DFT results

Compound, Symmetry, Theory, Result
ErCoSi2 (erbium cobalt silicide), "Cmcm, no. 63", r²SCAN, "Drude plasma frequency in the a direction 5.2 eV; b-axis plasma energy 2.8 eV; ħω_p,c 6.0 eV"
ScRhSi, Pnma, r²SCAN, plasma frequency 2.7 eV; square root of the mean-square Fermi velocity 0.36 ×10⁶ m/s; N_↑(EF) + N_↓(EF) 0.34 per eV per atom; λe-ph 0.28; transport electron-phonon coupling constant 0.29; energy below which phonons contribute 50% of the transport coupling constant λtr 21 meV
Y3As2S, "Immm, no. 71", r²SCAN, plasma frequency 4.3 eV; square root of the mean-square Fermi velocity 0.83 ×10⁶ m/s; Allen–Dynes logarithmically averaged phonon energy 20 meV; coupling-weighted RMS phonon energy 22 meV; EPC constant λ × second moment of the phonon energy ⟨ω²⟩ 110 meV²; phonon energy at which the cumulative electron-phonon coupling λ(ω) reaches half its total 21 meV
intermetallic ZrFePd6, "P4/mmm, no. 123", GGA-PBEsol, majority-spin plasma energy 3.0 eV; N(EF) for majority spin 0.15 per eV per atom; majority-spin electron–phonon coupling constant λ 0.12; electron–phonon transport coupling constant λtr for majority-spin carriers 0.12; spin-resolved plasma frequency (minority channel) 1.9 eV; minority-spin density of states at the Fermi level 0.23 per eV per atom
intermetallic YPt2In, "P63/mmc, no. 194", PBEsol + spin-orbit coupling, plasma frequency 4.4 eV; square root of the mean-square Fermi velocity 0.47 ×10⁶ m/s; N_↑(EF) + N_↓(EF) 0.64 per eV per atom; λe-ph 0.43; transport electron-phonon coupling constant 0.45; energy below which phonons contribute 50% of the transport coupling constant λtr 11 meV
intermetallic SmCuCd, "P-62m, no. 189", r²SCAN, "Drude plasma frequency in the a direction 3.4 eV; ħω_p,c 5.0 eV"
La5Sb3Br, "P63/mcm, no. 193", PBEsol + spin-orbit coupling, plasma frequency 2.3 eV; square root of the mean-square Fermi velocity 0.33 ×10⁶ m/s; N_↑(EF) + N_↓(EF) 0.55 per eV per atom; λe-ph 0.26; transport electron-phonon coupling constant 0.29; energy below which phonons contribute 50% of the transport coupling constant λtr 12 meV
Hf4AlSnC2, P-6m2, PBEsol + spin-orbit coupling, "Drude plasma frequency in the a direction 4.4 eV; ħω_p,c 3.0 eV"
PrRuGe (praseodymium ruthenium germanide), "P4/nmm, no. 129", r²SCAN, "Drude plasma frequency in the a direction 3.1 eV; ħω_p,c 3.5 eV"
intermetallic MgAg4Al, "Amm2, no. 38", r²SCAN, plasma frequency 7.9 eV; square root of the mean-square Fermi velocity 1.21 ×10⁶ m/s; Allen–Dynes logarithmically averaged phonon energy 13 meV; coupling-weighted RMS phonon energy 17 meV; EPC constant λ × second moment of the phonon energy ⟨ω²⟩ 98 meV²; phonon energy at which the cumulative electron-phonon coupling λ(ω) reaches half its total 12 meV
intermetallic Mg2Rh4GaSn, "P4/mmm, no. 123", PBEsol + spin-orbit coupling, "Drude plasma frequency in the a direction 4.4 eV; ħω_p,c 4.3 eV"
LaCoNiAs2, P4/nmm, r²SCAN, plasma frequency 3.9 eV; square root of the mean-square Fermi velocity 0.44 ×10⁶ m/s; N_↑(EF) + N_↓(EF) 0.49 per eV per atom; λe-ph 0.46; transport electron-phonon coupling constant 0.52; energy below which phonons contribute 50% of the transport coupling constant λtr 11 meV